{"compound": "SnSe₁₅O₃₂", "space_group": "#8", "method": "DFT (r2SCAN)", "electronic permittivity by r2SCAN": 3.94}
{"compound": "La₃Si₂O₇Cl₃", "space_group": "#4", "method": "DFT (r2SCAN)", "electronic permittivity by r2SCAN": 3.59}
{"compound": "spinel zinc rhodate", "method": "DFT (r2SCAN)", "electronic permittivity by r2SCAN": 7.17}
{"compound": "ZnAl₂GeN₄", "space_group": "#121", "method": "DFT (r2SCAN)", "electronic permittivity by r2SCAN": 4.85}
{"compound": "Y₂TeS₂", "space_group": "#71", "method": "DFT (r2SCAN)", "electronic permittivity by r2SCAN": 6.15}
{"compound": "SnSeS", "space_group": "#14", "method": "DFT (r2SCAN)", "electronic permittivity by r2SCAN": 5.84}
{"compound": "chalcopyrite zinc silicon diarsenide", "method": "DFT (r2SCAN)", "electronic permittivity by r2SCAN": 10.98, "measured": "electronic permittivity 10.475 (along c)"}
{"compound": "calcium scandium oxide", "space_group": "#62", "method": "DFT (r2SCAN)", "electronic permittivity by r2SCAN": 4.22}
{"compound": "Cs₃Ca₂Br₇", "space_group": "#139", "method": "DFT (r2SCAN)", "electronic permittivity by r2SCAN": 2.74}
{"compound": "trigonal yttrium oxide fluoride", "method": "DFT (r2SCAN)", "electronic permittivity by r2SCAN": 3.24}
{"compound": "Mg₈CdZn₃Te₁₂", "space_group": "#1", "method": "DFT (r2SCAN)", "electronic permittivity by r2SCAN": 5.74}
{"compound": "AgScSe₂", "space_group": "#164", "method": "DFT (r2SCAN)", "electronic permittivity by r2SCAN": 10.42}
{"compound": "SrCa₂Sc₆O₁₂", "space_group": "#147", "method": "DFT (r2SCAN)", "electronic permittivity by r2SCAN": 4.20}
{"compound": "GaSiTe", "space_group": "#166", "method": "DFT (r2SCAN)", "electronic permittivity by r2SCAN": 9.37}
{"compound": "Rb₅NdO₄", "space_group": "#59", "method": "DFT (r2SCAN)", "electronic permittivity by r2SCAN": 2.91}
{"compound": "Pb₂TeSe", "space_group": "#166", "method": "DFT (r2SCAN)", "electronic permittivity by r2SCAN": 19.71}